Calculated properties

## H/Si(110) (1 ML, on-top sites), ordered monolayer of the alkyne C14H26 (Si-H* + R-C≡CH → Si-CH=CHR*, R = dodecyl), Γ = 4.79 molecules nm⁻², 2/cell
rev-vdW-DF2 results
gauche defect count of the molecular tails: 0 per cell
avg. no. of bonds to substrate: 1 per molecule
mean molecule–substrate carbon–silicon bond distance: 1.88 angstrom